Simulation summary

PW6B95-D3(BJ)//ωB97X-D3(BJ) gives gas-phase HCl activation by Ir(CH2CHCH2)(CO)3 through oxidative addition to yield IrH(CH2CHCH2)Cl(CO)3 (remark: the same calculation in ωB97M-V missed its lab check on activation energies) a Δ‡H at 298 K (singlet PES, referenced to separated reactants) of 99.4 kJ mol⁻¹.